Computed values

formula	space group	case	functional	remark	result
gaseous CF3CHFCF3	-	name: 1,1,1,2,3,3,3-heptafluoropropane	ωB97X-D3(BJ)	-	q_Hirshfeld per F atom -0.07 e; Hirshfeld charge on each C atom that bears no H 0.20 e; sum of Hirshfeld atomic charges in the CH group 0.07 e
MeCHO adsorbed on α-cristobalite SiO2(101) with 4.9 single silanols per nm²	-	coverage 0.61 per nm², intact	rev-vdW-DF2//r2SCAN+rVV10	the same calculation in r2SCAN+rVV10 missed its lab check; at best metastable, as a reacted form is lower in r2SCAN+rVV10	binding energy to the surface (negative if bound) -0.67 eV
adsorbed BH3 on Co(0001)	-	-	r2SCAN+rVV10//rev-vdW-DF2	the same calculation in rev-vdW-DF2 missed its lab check	ΔE_ads (negative for stable adsorption) -2.44 eV
the second intermediate in the aqueous cleavage of the Si-N bond of Si(NHSiH3)2(OH)-NHSiH3 (a cluster model of silicon nitride) by NH2O⁻	-	3 further explicit waters, etchant at 1 mol/L, associative path; at this point: adduct	B3LYP-D4/C-PCM	-	interatomic distance r(Si-N) for the bond to the departing group 1.990 Å
BaPd4B	Pnma	r2SCAN structure, axes b < a < c	HSE06 + Boltzmann transport with a constant mean free path	not checked against measurements	transverse orbital magnetoresistance Δρ/ρ at Bλ = 100 T nm (averaged over three axes) 4.5 %; transverse orbital magnetoresistance Δρ/ρ at Bλ = 1000 T nm (averaged over three axes) 110 %; orbital magnetoresistance with field parallel to current (average of three axes, B times mean free path = 100 T nm) 2.4 %; orbital magnetoresistance with field parallel to current (average of three axes, B times mean free path = 1000 T nm) 38 %
the gas-phase dissociative ionization e⁻ + HNSi → NH⁺ + Si + 2 e⁻	-	parent molecule: iminosilylene	B2GP-PLYP-D3(BJ)//ωB97X-D3(BJ)	not checked against measurements; a ground state's spin is unsure	thermochemical threshold Eth(0 K) 19.98 eV
Al6Re	Cmcm	Re vacancy	r2SCAN + transition-state theory with r2SCAN vibrations	this method missed its lab check on diffusion in compounds; a lower path may exist; may not be converged with the cell's size	log₁₀ of the defect's own diffusivity parallel to b (cm²/s, not multiplied by defect concentration) at 300 °C -37.2
otherwise clean Si(001)-2×1 with one P atom substituted at the nearest equivalent top-layer site that is not bonded to the site	-	reaction H* + H* → H2(g) (recombinative desorption) at the two atoms of one dimer (Si-H and Si-H), 2.36 nm² cell	transition-state theory on rev-vdW-DF2//r2SCAN+rVV10	r2SCAN+rVV10 missed its lab check on barriers	lg(k/s⁻¹) at 400 °C -4.1; lg(k/s⁻¹) at 600 °C -0.1; lg(k/s⁻¹) at 800 °C 2.5; lg(k/s⁻¹) at 1000 °C 4.2
In-Zn-O in the amorphous phase (In:Zn at. ratio 1:3)	-	O atom (bonded to 1 In and 2 Zn; to 2 In and 2 Zn without the defect; 1.74 Å from the defect) at an O vacancy (charge +2; the missing O was bonded to 1 In and 3 Zn; nearest metals Zn at 1.7 Å, In at 2.0 Å, Zn at 2.6 Å, Zn at 3.1 Å and Zn at 3.2 Å)	DFT (r2SCAN)	such values missed their lab check; a learned potential made the glass	¹⁷O quadrupolar coupling constant C_Q 4.80 MHz; asymmetry ηQ of the quadrupole coupling tensor 0.52
homogeneous gas-phase protolytic reaction between NiCl2 and CH3OH producing Ni(CH3O)Cl and HCl	-	-	r2SCAN-D4//ωB97X-D3(BJ)	the same calculation in ωB97M-V missed its lab check on transition metals' reaction enthalpies	ΔrH(298 K) 45.5 kJ/mol
wurtzite ZnO with Li on 8.33% of the cation sites and Ga on 8.33% of the cation sites	-	stress-free, one quasi-random Zn40Li4Ga4O48 cell, single domain	DFT (PBEsol)	not checked against measurements	e33 1.21 C/m2; e31 -0.64 C/m2; e15 -0.47 C/m2; e31,eff of a substrate-clamped thin film -1.25 C/m2
cubic rocksalt (B1) AlN with 20.8% boron substitution on the cation sublattice	-	stress-free, one quasi-random Al38B10N48 cell	HSE06 on r2SCAN+rVV10 geometries	not checked against measurements	ΔE_VBM with respect to the wurtzite phase (aligned at anion sites) 0.67 eV; CBM relative to wurtzite CBM (aligned at the anions) -0.83 eV
titanium	P6_3/mmc	γ-line for a rigid shift of 1/3[-1-123] on the (11-22) plane	RPBE on r2SCAN geometries	not checked against measurements	γus (normal relaxation only) 1082 mJ/m²
transition state of the gas-phase ligand exchange Ni(CH2CHCH2)Cp + AlH3 → NiHCp + AlH2(CH2CHCH2)	-	triplet path, step 1 of 2	ωB97X-D3(BJ)	-	length of the Ni–C bond that is cleaved in the reaction 2.36 Å; MBO(Ni–C) for the bond broken during the reaction 0.67; length of the Al–H bond that is cleaved in the reaction 1.75 Å; MBO(Al–H) for the bond broken during the reaction 0.45; r_Ni–H (bond formed during the reaction) 1.64 Å; Mayer bond order (MBO) of the Ni–H bond created during the reaction 0.54
gaseous TiCl3(OPh)⁺	-	doublet, cation of: trichloro(phenoxo)titanium	ωB97X-D3(BJ)	-	stockholder (Hirshfeld) charge on Ti 0.53 e; Hirshfeld q_min(Cl) -0.06 e; maximum Hirshfeld atomic charge q_max(Cl) -0.04 e; Hirshfeld charge on the phenoxo ligand 0.60 e; Hirshfeld spin density on Ti 0.01; lowest spin population on an individual chlorine atom from Hirshfeld analysis 0.00
a-InGaZnO4 (cooling rate 270 K/ps)	-	O atom (bonded to 1 In, 1 Ga and 1 Zn; 2.67 Å from the defect) at an O vacancy (charge +2; the missing O was bonded to 2 In and 2 Zn; nearest metals In at 2.2 Å, In at 2.4 Å, Zn at 2.7 Å, Zn at 2.9 Å and Zn at 3.1 Å)	LAK on r2SCAN geometries	such values missed their lab check; a learned potential made the glass	¹⁷O quadrupolar coupling constant C_Q 5.56 MHz